Relaxed structures from a DFT study of interstitial H in amorphous Ga-Sn-Zn oxide (Ga:Sn:Zn = 1:2:4)

They can include metastable forms and reference structures, such as a clean host or a free molecule. Learned potentials proposed many of the starting structures, and made any amorphous part.

A periodic cell (Ga10HO95Sn20Zn40, charge +1), relaxed in r2SCAN:
166
Lattice="12.6752 0 0 0 12.6752 0 0 0 12.6752" pbc="T T T"
O 1.767 8.97 0.144
O 11.975 1.363 0.174
O 5.059 6.007 0.22
Ga 8.704 12.538 0.214
O 8.961 1.635 0.285
Zn 5.61 11.531 0.315
O 6.423 8.803 0.495
Sn 8.344 8.302 0.608
O 4.293 0.44 0.688
O 5.876 3.002 0.777
O 0.451 3.773 0.827
O 12.326 10.654 0.899
Ga 7.724 2.755 1.076
Zn 2.455 3.771 1.072
O 2.378 5.799 1.156
Zn 2.465 12.423 1.174
O 10.785 5.512 1.436
O 10.185 8.734 1.356
Sn 0.18 5.759 1.455
Zn 10.539 10.726 1.646
Ga 12.558 2.183 1.678
Ga 4.09 6.433 1.71
O 8.68 11.461 1.704
Zn 2.209 9.221 1.958
O 6.871 0.931 2.051
O 1.315 1.119 2.128
Sn 5.042 1.773 2.112
Zn 5.667 9.074 2.209
O 3.888 8.197 2.292
O 8.286 7.198 2.402
O 5.748 11.044 2.357
O 2.514 11.085 2.548
O 3.386 2.938 2.598
O 8.484 3.408 2.641
O 12.421 7.414 2.598
Zn 10.248 4.196 2.874
Sn 10.336 7.351 2.916
O 11.562 2.656 3.134
O 5.027 5.69 3.095
Sn 7.444 12.017 3.172
O 10.961 11.8 3.285
O 0.811 5.192 3.444
Zn 6.835 6.325 3.467
Zn 4.181 11.287 3.565
O 4.12 0.593 3.676
Sn 2.288 1.407 3.822
O 1.631 8.899 3.837
Zn 10.601 0.978 3.851
O 5.765 2.726 3.855
O 5.997 8.282 3.98
O 8.286 10.29 4.033
Zn 1.117 10.781 4.035
Zn 4.352 4.199 4.058
O 10.457 5.731 4.073
O 8.656 0.767 4.281
Sn 1 7.055 4.261
Sn 7.753 2.978 4.441
Zn 3.956 8.355 4.383
O 10.632 8.667 4.387
Zn 0.14 3.676 4.533
Sn 10.355 10.56 4.688
O 1.511 12.542 4.846
O 7.399 5.017 4.891
O 1.924 2.927 4.952
O 6.457 12.216 5.002
Zn 5.335 1.166 5.213
O 3.91 10.232 5.177
O 9.564 3.327 5.296
O 2.875 7.015 5.299
Sn 7.236 9.11 5.281
O 11.523 1.094 5.548
Zn 9.31 5.319 5.534
O 12.281 10.66 5.508
O 8.368 7.534 5.749
O 4.199 4.535 5.991
O 0.017 7.118 5.952
O 7.018 2.106 6.095
Sn 7.99 0.103 6.265
O 12.132 3.723 6.323
O 9.315 11.167 6.297
Sn 0.204 12.591 6.449
Ga 10.612 2.41 6.53
H 2.241 8.159 6.491
Ga 4.032 6.28 6.643
Zn 7.068 6.301 6.568
Zn 12.553 8.98 6.604
Zn 2.782 2.977 6.701
O 5.48 7.487 6.701
O 4.378 1.835 6.772
Zn 5.714 3.502 6.828
Zn 11.925 5.622 6.779
O 6.67 9.996 6.894
Sn 3.289 10.66 6.991
O 1.917 8.908 7.059
O 9.342 1.189 7.277
O 10.008 5.675 7.339
O 1.075 1.471 7.407
Zn 9.581 7.662 7.374
O 1.518 11.406 7.452
O 6.323 5.091 7.773
O 11.054 8.832 7.856
Zn 10.296 10.624 7.911
O 11.653 12.029 7.972
O 6.962 0.087 8.058
O 4.134 12.002 8.178
Sn 0.293 3.032 8.307
O 2.145 3.897 8.262
O 3.293 6.613 8.317
Sn 6.198 8.713 8.389
O 4.155 9.415 8.398
Zn 8.15 2.041 8.526
O 10.953 2.709 8.485
O 8.022 7.834 8.49
Sn 4.985 1.085 8.571
O 6.282 2.623 8.748
O 12.354 5.008 8.691
Zn 1.576 5.67 9.038
Sn 2.525 8.409 9.132
Sn 10.391 4.786 9.249
Zn 0.643 11.531 9.229
Zn 10.573 0.46 9.27
Ga 6.76 4.329 9.339
O 0.834 7.446 9.4
O 8.557 3.895 9.45
O 9.321 11.14 9.527
Zn 11.685 7.929 9.695
O 6.422 10.283 9.715
O 3.626 1.926 9.815
O 1.97 10.223 9.943
Zn 4.602 11.04 9.862
O 10.266 6.624 10.028
Sn 7.458 12.002 9.957
O 8.804 1.02 10.122
Zn 4.413 6.23 10.133
O 5.883 7.592 10.057
O 5.529 0.212 10.344
O 0.797 2.792 10.28
Ga 2.57 3.353 10.34
Zn 8.501 7.554 10.311
O 12.189 12.586 10.365
O 5.749 4.819 10.725
O 2.689 5.197 10.666
O 3.358 7.871 10.915
O 11.655 9.451 10.931
Ga 10.043 10.289 11.021
O 10.664 3.946 11.162
Zn 9.055 2.672 11.252
Zn 5.272 8.672 11.541
O 8.717 9.158 11.499
Zn 4.188 1.225 11.562
Zn 12.251 2.984 11.681
Ga 2.444 10.274 11.744
O 4.319 10.48 11.791
Zn 2.027 6.811 11.912
O 7.277 11.857 11.987
O 8.396 6.66 12.13
O 1.725 11.976 12.144
O 3.232 2.959 12.168
O 10.252 11.697 12.233
Zn 4.744 4.142 12.287
Zn 6.851 5.544 12.306
Sn 12.335 12.147 12.256
Zn 9.804 5.261 12.437
O 0.14 6.813 12.443
O 8.162 4.075 12.48
Zn 12.434 8.797 12.659

A periodic cell (Ga10HO95Sn20Zn40, charge +1), relaxed in HSE06:
166
Lattice="12.6752 0 0 0 12.6752 0 0 0 12.6752" pbc="T T T"
O 1.777 8.997 0.148
O 11.99 1.364 0.174
O 5.067 5.992 0.23
Ga 8.694 12.534 0.211
O 8.936 1.629 0.276
Zn 5.611 11.547 0.318
O 6.439 8.779 0.505
Sn 8.351 8.281 0.608
O 4.298 0.45 0.694
O 5.877 2.987 0.78
O 0.455 3.778 0.838
O 12.31 10.668 0.886
Ga 7.721 2.755 1.078
Zn 2.458 3.764 1.069
O 2.387 5.793 1.165
Zn 2.465 12.427 1.175
O 10.803 5.496 1.43
O 10.161 8.735 1.375
Sn 0.181 5.76 1.468
Zn 10.527 10.726 1.649
Ga 12.566 2.187 1.676
Ga 4.097 6.429 1.712
O 8.672 11.485 1.712
Zn 2.239 9.23 1.96
O 6.856 0.924 2.068
O 1.324 1.133 2.132
Sn 5.043 1.775 2.119
Zn 5.681 9.075 2.216
O 3.904 8.191 2.301
O 8.296 7.187 2.397
O 5.755 11.042 2.369
O 3.397 2.926 2.594
O 8.48 3.392 2.646
O 12.402 7.4 2.613
O 2.523 11.094 2.555
Zn 10.245 4.195 2.867
Sn 10.332 7.359 2.923
O 11.571 2.653 3.128
O 5.032 5.695 3.096
Sn 7.444 12.023 3.181
O 10.943 11.791 3.295
O 0.82 5.213 3.448
Zn 6.844 6.32 3.468
Zn 4.186 11.295 3.578
O 4.117 0.603 3.685
Sn 2.289 1.393 3.821
O 1.614 8.893 3.822
Zn 10.601 0.976 3.858
O 5.773 2.726 3.855
O 6.009 8.289 3.994
O 8.281 10.302 4.045
Zn 1.124 10.779 4.042
Zn 4.365 4.201 4.055
O 10.441 5.738 4.057
O 8.651 0.766 4.284
Sn 0.997 7.064 4.26
Sn 7.755 2.978 4.442
Zn 3.97 8.353 4.396
O 10.602 8.68 4.381
Zn 0.156 3.676 4.528
Sn 10.35 10.566 4.697
O 1.484 12.553 4.838
O 1.929 2.907 4.941
O 7.402 5.008 4.892
O 6.471 12.226 5.007
Zn 5.344 1.172 5.216
O 3.878 10.24 5.191
O 9.563 3.319 5.287
O 2.864 7.027 5.301
Sn 7.254 9.111 5.277
Zn 9.312 5.308 5.525
O 12.268 10.662 5.514
O 11.517 1.088 5.557
O 8.352 7.532 5.757
O 0.017 7.118 5.94
O 4.192 4.544 5.992
O 7.024 2.11 6.087
Sn 7.998 0.118 6.26
O 12.139 3.726 6.313
O 9.311 11.179 6.292
Sn 0.197 12.593 6.45
Ga 10.615 2.415 6.525
H 2.225 8.179 6.509
Ga 4.009 6.284 6.644
Zn 7.038 6.299 6.557
Zn 12.537 8.976 6.602
Zn 2.788 2.985 6.693
O 5.46 7.475 6.719
O 4.387 1.84 6.782
Zn 5.712 3.5 6.832
Zn 11.923 5.621 6.778
O 6.657 9.968 6.88
Sn 3.285 10.658 7.006
O 1.906 8.92 7.079
O 9.34 1.198 7.267
O 10.006 5.66 7.333
O 1.04 1.473 7.409
Zn 9.562 7.637 7.392
O 1.532 11.431 7.438
O 6.339 5.074 7.773
O 11.036 8.826 7.85
Zn 10.288 10.621 7.908
O 11.66 12.017 7.972
O 6.974 0.088 8.052
O 4.148 12.003 8.162
Sn 0.285 3.041 8.297
O 2.133 3.89 8.254
O 3.275 6.622 8.315
Sn 6.193 8.713 8.384
O 4.146 9.417 8.399
Zn 8.156 2.034 8.531
O 10.948 2.743 8.465
O 8.006 7.841 8.501
Sn 4.989 1.082 8.57
O 12.352 5.008 8.684
O 6.285 2.612 8.753
Zn 1.572 5.67 9.045
Sn 2.524 8.409 9.142
Sn 10.393 4.773 9.236
Zn 0.655 11.541 9.22
Zn 10.564 0.412 9.29
Ga 6.765 4.315 9.335
O 0.84 7.453 9.406
O 8.561 3.893 9.454
O 9.322 11.14 9.538
Zn 11.685 7.929 9.682
O 6.434 10.293 9.69
O 3.636 1.926 9.807
O 1.976 10.222 9.94
Zn 4.618 11.04 9.851
Sn 7.459 12.005 9.948
O 10.266 6.609 9.997
O 5.856 7.615 10.045
O 8.802 1.009 10.119
Zn 4.412 6.235 10.123
O 5.535 0.214 10.332
O 0.793 2.8 10.264
Ga 2.568 3.344 10.324
Zn 8.525 7.562 10.312
O 12.186 12.565 10.375
O 5.763 4.827 10.717
O 2.695 5.185 10.654
O 3.345 7.866 10.917
O 11.638 9.437 10.933
Ga 10.04 10.291 11.036
O 10.667 3.943 11.146
Zn 9.053 2.675 11.251
Zn 5.271 8.676 11.548
O 8.727 9.152 11.516
Zn 4.196 1.236 11.562
Zn 12.26 2.992 11.678
Ga 2.447 10.284 11.737
O 4.321 10.485 11.784
Zn 2.036 6.783 11.915
O 7.276 11.859 11.973
O 8.409 6.656 12.129
O 3.237 2.966 12.155
O 10.247 11.705 12.235
O 1.714 11.975 12.152
Zn 4.758 4.137 12.275
Zn 6.86 5.545 12.297
Sn 12.332 12.153 12.26
Zn 9.811 5.247 12.437
O 8.165 4.074 12.49
O 0.161 6.814 12.47
Zn 12.46 8.808 12.642

A periodic cell (Ga10HO95Sn20Zn40, charge +1), relaxed in r2SCAN:
166
Lattice="12.6752 0 0 0 12.6752 0 0 0 12.6752" pbc="T T T"
O 1.746 8.959 0.116
O 11.96 1.356 0.152
Ga 8.717 12.515 0.232
O 8.986 1.61 0.286
Zn 5.618 11.524 0.316
O 5.133 5.877 0.402
O 6.423 8.774 0.498
Sn 8.35 8.286 0.601
O 4.295 0.422 0.674
O 5.901 2.954 0.746
O 0.429 3.766 0.807
O 12.334 10.65 0.924
Zn 2.431 3.748 1.006
Ga 7.746 2.723 1.076
O 2.34 5.765 1.126
Zn 2.47 12.409 1.157
O 10.206 8.711 1.332
O 10.793 5.516 1.476
Sn 0.196 5.758 1.452
Ga 12.534 2.178 1.657
Ga 3.985 6.465 1.653
Zn 10.546 10.703 1.67
O 8.687 11.43 1.717
Zn 2.171 9.242 1.929
O 6.881 0.905 2.063
O 1.294 1.104 2.086
Sn 5.053 1.751 2.09
Zn 5.652 9.053 2.208
O 3.858 8.207 2.257
O 8.298 7.199 2.406
O 5.749 11.022 2.365
O 3.37 2.9 2.521
O 8.492 3.387 2.639
O 12.471 7.419 2.608
O 2.504 11.087 2.554
Zn 10.256 4.183 2.937
Sn 10.366 7.334 2.903
O 11.578 2.642 3.138
Sn 7.454 11.991 3.189
O 4.755 5.723 3.257
O 10.972 11.772 3.307
O 0.823 5.183 3.439
Zn 6.908 6.416 3.606
Zn 4.185 11.305 3.56
O 4.113 0.597 3.664
Zn 10.596 0.958 3.845
Sn 2.271 1.388 3.772
O 5.723 2.738 3.827
H 4.259 6.236 3.949
O 1.68 8.911 3.863
O 5.972 8.238 3.973
Zn 1.079 10.796 4.03
Zn 4.125 3.999 4.136
O 10.466 5.744 4.104
O 8.277 10.266 4.067
O 8.661 0.741 4.282
Sn 1.051 7.043 4.273
Sn 7.715 2.999 4.426
Zn 3.757 8.556 4.41
O 10.658 8.654 4.367
Zn 0.197 3.674 4.527
Sn 10.367 10.532 4.716
O 1.454 12.576 4.808
O 2.062 2.971 4.887
O 7.36 5.015 4.869
O 3.048 6.853 5.019
O 6.459 12.212 5.009
Zn 5.332 1.153 5.21
O 3.922 10.319 5.217
O 9.537 3.355 5.268
Sn 7.189 9.088 5.293
O 11.504 1.125 5.54
Zn 9.242 5.352 5.519
O 12.303 10.661 5.533
O 8.366 7.523 5.729
O 4.223 4.557 6.011
O 0.108 7.116 5.977
O 6.996 2.115 6.075
Sn 8.003 0.104 6.263
O 12.132 3.75 6.281
O 9.352 11.186 6.314
Sn 0.18 12.628 6.438
Ga 10.589 2.45 6.503
Ga 4.039 6.326 6.604
Zn 11.886 5.646 6.713
O 5.506 7.525 6.713
Zn 0.051 8.993 6.678
O 4.382 1.821 6.768
Zn 2.715 2.819 6.752
Zn 5.704 3.531 6.826
Zn 7.161 6.408 6.826
O 6.741 10.016 6.916
Sn 3.222 10.633 7.047
O 1.944 9.015 7.194
O 9.334 1.225 7.261
O 1.051 1.58 7.314
O 9.987 5.691 7.314
Zn 9.637 7.693 7.362
O 1.56 11.619 7.478
O 6.331 5.089 7.814
O 11.12 8.829 7.851
Zn 10.348 10.617 7.911
O 11.652 12.069 7.974
O 6.983 0.095 8.062
O 4.18 11.975 8.167
Sn 0.262 3.099 8.288
O 2.147 3.896 8.252
O 3.3 6.616 8.28
O 10.924 2.795 8.45
O 8.002 7.766 8.421
Sn 6.2 8.756 8.405
Zn 8.161 2.06 8.527
O 4.218 9.428 8.454
Sn 5 1.066 8.559
O 12.353 5.074 8.652
O 6.282 2.619 8.756
Zn 1.608 5.678 8.985
Sn 2.525 8.426 9.072
Sn 10.383 4.811 9.232
Zn 0.681 11.57 9.231
Zn 10.56 0.404 9.308
Ga 6.748 4.311 9.378
O 8.553 3.905 9.472
O 9.341 11.14 9.524
O 0.9 7.412 9.623
Zn 11.716 7.915 9.707
O 6.459 10.29 9.749
O 3.611 1.9 9.779
O 1.993 10.246 9.933
Zn 4.612 11.035 9.864
O 10.241 6.658 9.981
Sn 7.472 12.017 9.965
O 8.822 1.025 10.121
Zn 4.426 6.254 10.105
O 5.959 7.591 10.077
O 0.784 2.805 10.247
O 5.543 0.218 10.348
Ga 2.572 3.351 10.289
Zn 8.442 7.528 10.292
O 12.193 12.578 10.374
O 2.714 5.192 10.64
O 5.752 4.848 10.763
O 3.393 7.878 10.878
O 11.654 9.446 10.935
Ga 10.035 10.264 11.019
O 10.678 3.972 11.151
Zn 9.083 2.674 11.255
Zn 4.181 1.211 11.538
Zn 5.284 8.696 11.522
O 8.703 9.133 11.48
Zn 12.252 2.98 11.662
Zn 1.886 6.864 11.704
Ga 2.447 10.261 11.725
O 4.324 10.482 11.799
O 7.288 11.856 11.996
O 3.23 2.938 12.123
O 8.414 6.638 12.134
O 1.72 11.962 12.141
O 10.255 11.667 12.237
Zn 4.746 4.107 12.283
Zn 6.883 5.511 12.346
Sn 12.333 12.13 12.262
O 0.08 6.811 12.445
O 8.196 4.052 12.494
Zn 9.828 5.25 12.464
Zn 12.4 8.794 12.674

A periodic cell (Ga10HO95Sn20Zn40, charge +1), relaxed in HSE06:
166
Lattice="12.6752 0 0 0 12.6752 0 0 0 12.6752" pbc="T T T"
O 1.756 8.985 0.119
O 11.974 1.355 0.154
Ga 8.71 12.511 0.223
O 8.962 1.605 0.271
Zn 5.621 11.54 0.319
O 5.137 5.863 0.419
O 6.441 8.752 0.509
Sn 8.357 8.267 0.599
O 4.301 0.432 0.681
O 5.903 2.94 0.748
O 0.432 3.77 0.815
O 12.319 10.664 0.912
Zn 2.434 3.741 1.008
Ga 7.744 2.719 1.078
O 2.343 5.756 1.146
Zn 2.473 12.414 1.16
O 10.188 8.71 1.342
O 10.811 5.509 1.472
Sn 0.203 5.759 1.463
Ga 12.543 2.18 1.656
Ga 3.986 6.458 1.661
Zn 10.535 10.704 1.67
O 8.681 11.454 1.72
Zn 2.205 9.25 1.929
O 6.867 0.899 2.075
O 1.305 1.118 2.091
Sn 5.055 1.753 2.097
Zn 5.669 9.053 2.217
O 3.877 8.201 2.266
O 8.314 7.192 2.399
O 5.759 11.021 2.377
O 3.381 2.889 2.521
O 8.493 3.364 2.644
O 12.459 7.406 2.62
O 2.517 11.094 2.562
Zn 10.255 4.183 2.929
Sn 10.368 7.341 2.902
O 11.586 2.639 3.131
Sn 7.456 11.998 3.194
O 4.739 5.728 3.269
O 10.959 11.766 3.313
O 0.823 5.198 3.444
Zn 6.927 6.427 3.62
Zn 4.196 11.315 3.575
O 4.113 0.606 3.671
Sn 2.276 1.377 3.771
O 5.732 2.737 3.824
Zn 10.596 0.956 3.851
O 1.671 8.9 3.852
H 4.243 6.237 3.954
O 5.997 8.243 3.988
Zn 1.095 10.794 4.042
Zn 4.139 3.999 4.136
O 10.452 5.752 4.086
O 8.279 10.281 4.071
O 8.66 0.731 4.285
Sn 1.047 7.045 4.271
Sn 7.715 3.008 4.427
Zn 3.746 8.557 4.418
O 10.631 8.671 4.351
Zn 0.21 3.669 4.525
Sn 10.369 10.54 4.719
O 1.434 12.588 4.803
O 2.062 2.945 4.882
O 7.368 5.008 4.86
O 3.031 6.858 5.026
O 6.473 12.219 5.011
Zn 5.344 1.159 5.212
O 3.879 10.325 5.229
O 9.537 3.349 5.258
Sn 7.221 9.093 5.286
O 11.501 1.12 5.547
Zn 9.243 5.349 5.509
O 12.295 10.666 5.536
O 8.357 7.52 5.736
O 4.223 4.564 6.01
O 0.1 7.117 5.961
O 7.001 2.119 6.062
Sn 8.011 0.116 6.253
O 12.137 3.752 6.276
O 9.348 11.191 6.304
Sn 0.173 12.63 6.437
Ga 10.59 2.454 6.496
Ga 4.024 6.323 6.605
Zn 11.885 5.643 6.713
O 5.484 7.513 6.739
Zn 0.039 8.987 6.676
O 4.389 1.821 6.778
Zn 2.695 2.776 6.759
Zn 5.696 3.531 6.828
Zn 7.144 6.428 6.854
O 6.728 9.989 6.897
Sn 3.215 10.635 7.062
O 9.33 1.234 7.245
O 1.926 9.04 7.226
O 1.02 1.583 7.319
O 9.984 5.679 7.31
Zn 9.628 7.672 7.385
O 1.573 11.647 7.465
O 6.352 5.067 7.815
O 11.107 8.828 7.848
Zn 10.344 10.621 7.905
O 11.66 12.063 7.974
O 6.994 0.093 8.053
O 2.133 3.884 8.244
O 4.184 11.979 8.159
Sn 0.251 3.11 8.284
O 3.279 6.626 8.274
O 10.919 2.824 8.431
O 7.98 7.77 8.422
Sn 6.186 8.76 8.396
Zn 8.165 2.049 8.528
O 4.208 9.433 8.452
Sn 5.005 1.062 8.559
O 12.348 5.075 8.649
O 6.284 2.606 8.761
Zn 1.609 5.676 8.98
Sn 2.522 8.429 9.079
Sn 10.379 4.803 9.221
Zn 0.696 11.579 9.223
Zn 10.557 0.357 9.335
Ga 6.75 4.294 9.378
O 8.556 3.9 9.479
O 9.341 11.138 9.533
O 0.905 7.414 9.631
Zn 11.715 7.914 9.701
O 6.469 10.3 9.72
O 3.621 1.903 9.773
O 10.233 6.648 9.947
O 1.998 10.247 9.933
Zn 4.626 11.037 9.857
Sn 7.473 12.019 9.953
O 8.819 1.013 10.116
Zn 4.424 6.261 10.096
O 5.939 7.613 10.065
O 0.778 2.812 10.235
O 5.551 0.218 10.336
Ga 2.568 3.344 10.275
Zn 8.449 7.536 10.29
O 12.195 12.555 10.384
O 2.716 5.183 10.624
O 5.763 4.855 10.758
O 3.384 7.877 10.874
O 11.637 9.431 10.939
Ga 10.032 10.263 11.032
O 10.679 3.973 11.138
Zn 9.078 2.679 11.253
Zn 4.189 1.223 11.538
Zn 5.286 8.7 11.53
O 8.709 9.126 11.493
Zn 12.259 2.99 11.662
Zn 1.879 6.849 11.681
Ga 2.451 10.273 11.72
O 4.328 10.487 11.794
O 7.289 11.856 11.978
O 3.235 2.948 12.113
O 8.421 6.634 12.132
O 10.252 11.674 12.234
O 1.712 11.962 12.151
Zn 4.76 4.104 12.276
Zn 6.888 5.51 12.347
Sn 12.333 12.135 12.268
O 8.197 4.051 12.508
Zn 9.832 5.239 12.468
O 0.101 6.813 12.469
Zn 12.422 8.806 12.662

A periodic cell (Ga10HO95Sn20Zn40, charge +1), relaxed in r2SCAN:
166
Lattice="12.6752 0 0 0 12.6752 0 0 0 12.6752" pbc="T T T"
Zn 12.396 8.806 0.005
O 5.033 6.039 0.138
O 1.73 8.991 0.107
O 11.966 1.377 0.173
Ga 8.719 12.553 0.235
O 8.962 1.652 0.294
Zn 5.611 11.52 0.312
O 6.436 8.809 0.499
Sn 8.358 8.311 0.611
O 4.291 0.439 0.681
O 5.873 3.019 0.797
O 0.446 3.775 0.821
O 12.332 10.685 0.913
Zn 2.457 3.765 1.023
Ga 7.727 2.776 1.088
O 2.372 5.768 1.167
Zn 2.461 12.432 1.182
O 10.221 8.734 1.337
O 10.803 5.52 1.471
Sn 0.222 5.759 1.47
Ga 4.07 6.473 1.634
Ga 12.55 2.193 1.679
Zn 10.555 10.732 1.67
O 8.704 11.471 1.721
Zn 2.178 9.244 1.92
O 6.88 0.93 2.064
O 1.334 1.159 2.111
Sn 5.046 1.752 2.098
O 3.873 8.233 2.214
Zn 5.663 9.085 2.203
O 8.315 7.218 2.404
O 5.752 11.057 2.363
O 2.518 11.096 2.549
O 3.386 2.952 2.587
O 12.463 7.416 2.611
O 8.499 3.409 2.655
Zn 10.275 4.189 2.921
Sn 10.369 7.333 2.898
O 5.092 5.719 2.961
O 11.584 2.646 3.159
Sn 7.453 12.01 3.187
O 10.967 11.784 3.322
O 0.816 5.182 3.472
Zn 6.854 6.363 3.451
Zn 4.184 11.298 3.573
O 4.11 0.605 3.679
Sn 2.288 1.45 3.814
O 5.76 2.726 3.846
O 1.664 8.92 3.828
Zn 10.597 0.969 3.853
Zn 4.439 4.23 3.877
O 5.96 8.294 3.97
Zn 1.132 10.803 4.04
O 10.467 5.74 4.1
O 8.278 10.281 4.059
O 8.652 0.771 4.294
Sn 1.033 7.067 4.281
Zn 3.842 8.458 4.306
Sn 7.744 2.981 4.446
O 10.64 8.642 4.376
Zn 0.217 3.683 4.576
Sn 10.354 10.522 4.704
O 1.438 12.605 4.814
O 7.352 5.021 4.88
O 6.461 12.209 5.017
O 2.01 2.892 5.091
O 2.959 6.9 5.064
Zn 5.335 1.15 5.204
O 3.902 10.262 5.19
O 9.538 3.356 5.306
Sn 7.188 9.097 5.288
Zn 9.255 5.358 5.514
O 12.296 10.635 5.525
O 11.484 1.11 5.562
O 8.348 7.525 5.742
O 4.216 4.659 5.888
H 3.325 4.279 5.992
O 0.069 7.119 5.976
O 6.989 2.096 6.09
Sn 8.001 0.091 6.28
O 12.12 3.736 6.319
O 9.352 11.181 6.312
Sn 0.116 12.544 6.423
Ga 10.582 2.44 6.532
Zn 7.062 6.307 6.608
Ga 3.966 6.519 6.583
Zn 11.868 5.649 6.72
O 5.508 7.544 6.689
Zn 0.027 8.973 6.698
O 4.381 1.833 6.79
Zn 5.674 3.455 6.854
O 6.753 10.01 6.926
Zn 2.527 2.267 6.959
Sn 3.231 10.6 7.023
O 1.918 9.011 7.219
O 9.335 1.202 7.289
O 9.976 5.687 7.325
Zn 9.588 7.675 7.361
O 1.588 11.63 7.439
O 0.868 1.45 7.506
O 6.266 5.058 7.736
O 11.097 8.79 7.859
Zn 10.303 10.558 7.918
O 11.64 11.974 7.992
O 6.98 0.08 8.083
O 4.182 11.965 8.147
O 2.137 3.825 8.165
Sn 0.214 3.139 8.32
O 3.267 6.622 8.271
Sn 6.224 8.74 8.417
O 4.219 9.405 8.44
O 10.881 2.834 8.47
O 8.015 7.79 8.473
Sn 5.034 1.03 8.585
Zn 8.179 2.06 8.556
O 12.348 5.108 8.665
O 6.286 2.603 8.758
Zn 1.613 5.663 8.962
Sn 2.506 8.441 9.093
Sn 10.361 4.829 9.241
Zn 0.699 11.6 9.207
Zn 10.548 0.345 9.323
Ga 6.736 4.33 9.316
O 8.53 3.925 9.462
O 9.339 11.145 9.534
O 0.897 7.407 9.64
Zn 11.715 7.917 9.71
O 3.58 1.869 9.752
O 6.455 10.289 9.752
O 2.01 10.282 9.934
Zn 4.601 11.002 9.856
O 10.252 6.656 10.023
Sn 7.47 12.004 9.991
O 8.816 1.022 10.143
O 5.926 7.585 10.08
Zn 4.417 6.25 10.164
O 0.773 2.855 10.267
Ga 2.573 3.342 10.284
Zn 8.475 7.555 10.315
O 5.528 0.2 10.376
O 12.212 12.612 10.364
O 2.706 5.181 10.597
O 5.747 4.809 10.712
O 3.369 7.884 10.883
O 11.659 9.455 10.938
Ga 10.049 10.282 11.036
O 10.656 3.978 11.16
Zn 9.061 2.696 11.264
Zn 4.145 1.201 11.537
O 8.713 9.164 11.497
Zn 5.247 8.645 11.564
Zn 12.243 3.012 11.689
Zn 1.879 6.876 11.709
Ga 2.442 10.298 11.735
O 4.322 10.476 11.805
O 7.291 11.867 12.015
O 3.24 2.947 12.12
O 8.405 6.665 12.143
O 1.731 12.006 12.147
O 10.256 11.713 12.223
Zn 4.747 4.141 12.274
Zn 6.846 5.56 12.283
Sn 12.339 12.162 12.254
O 8.16 4.092 12.493
Zn 9.812 5.271 12.47
O 0.095 6.816 12.466
